GaB₂P₂Sb(112̄0) [P3m1], 3.6 Å thin film / r²SCAN / IP 5.53 eV
YPSe4 [P-1], sheet, 2 layers / DFT-LDA / IP 6.06 eV
BaBi₂O₄ [R3̄m], 2D sheet, 1L / PBEsol+D3(BJ) / IP 4.63 eV
InAl₂Sb₃(010) [Imm2], 20.0 Å thin film / GGA-PBEsol / IP 4.71 eV
Sr₂Sn(001) [Pnma], 20.0 Å thin film / r2SCAN+D3(BJ) / IP 2.54 eV
SrOs2O6 [P-31m], (11-20) surface, 10.6 Å film / HSE (remark: doubtful: the cells may differ in a second way, such as a distortion that only some of them made, so their differences needn't come from the stated change) / IP 4.78 eV
ScMoO₄F(110) [C2/m], 10.5 Å thin film / HISS / IP 10.61 eV
Ga₃P₂As(100) [C2/m], 11.8 Å thin film / DFT-LDA / IP 4.88 eV
Rb₂CuTaSe₄(010) [Fddd], 13.8 Å thin film / HSE / IP 4.99 eV
NaSe(112̄0) [P6₃/mmc], 7.0 Å thin film / HISS / IP 5.06 eV
Ga5P2AsSb2 [Imm2], (010) surface, 8.1 Å film / HSE / IP 5.03 eV
ordered Hg₀.₄Zn₀.₆S₀.₈Se₀.₂(010) [Cm], 5.9 Å thin film / HISS / IP 6.71 eV
ordered Sn₀.₅Ge₀.₅Se₂(101) [P4̄2c], 5.0 Å thin film / GGA-PBEsol / IP 5.89 eV
AgC₄N₃ [Ima2], 2D sheet, 1L / HLE16 / IP 7.66 eV
SnS [P212121], (001) surface, 13.9 Å film / r²SCAN (remark: doubtful: the cells may differ in a second way, such as a distortion that only some of them made, so their differences needn't come from the stated change) / IP 4.77 eV [measured: SnS (Pnma): ionisation energy = 4.71 eV (single crystal, 300 K, XPS)]
Ca₂MgSe₃(100) [Immm], 8.1 Å thin film / PBEsol+D3(BJ) / IP 4.66 eV
Fe₂Ga₂S₅ [P3̄m1], 2D sheet, 2 monolayers / r²SCAN (remark: not the ground state) / IP 4.31 eV
ZnO(110) [I4cm], 13.5 Å thin film / r2SCAN-L / IP 5.88 eV [measured: ZnO (P63mc): ionisation energy = 7.92 eV]
c-Si(311), 9.8 Å slab, dangling bonds saturated with H / LAK / IP 5.27 eV
K₂Na₂HgAs₂(112̄0) [R3̄m], 8.0 Å thin film / r2SCAN+D3(BJ)-ATM / IP 3.15 eV
4H-PbI₂, 2D sheet, 3 monolayers / r2SCAN+rVV10 / IP 6.53 eV
AsS2, neutral S vacancy (next to 2 As) in a sheet, 30-atom cell / vdW-DF2 (remark: doubtful) / IP 5.79 eV
Ga₂PBi(110) [I4̄2d], 6.2 Å thin film / r²SCAN / IP 4.70 eV
Mg₂CdN₂(110) [I4/mmm], 8.8 Å thin film / HSE / IP 4.65 eV
ordered In₀.₅Ga₀.₅BAs₂(010) [P1], 7.4 Å thin film / HISS / IP 5.64 eV
Ga4TeSeS2, As substituting for Se in a sheet, 1 in 4 / HSE (remark: doubtful) / IP 5.88 eV
SrCl₄(100) [P1̄], 15.3 Å thin film / PBEsol+D3(BJ) / IP 7.26 eV
Ba₂MgF₆(100) [I4/mmm], 6.0 Å thin film / WC / IP 7.41 eV
Sn₄PtS₅Se₅ [Cm], 2D sheet, 2 monolayers / r2SCAN+D3(BJ) (remark: doubtful) / IP 6.25 eV
PbMn2Cl6 [P-31m], (11-20) surface, 6.4 Å film / r²SCAN / IP 6.57 eV
ordered Mg₀.₅Zn₀.₅Se₀.₇₅Te₀.₂₅(010) [Cm], 10.4 Å thin film / r²SCAN / IP 6.04 eV
Na4LiI5 [Immm], (001) surface, 11.2 Å film / HSE / IP 6.26 eV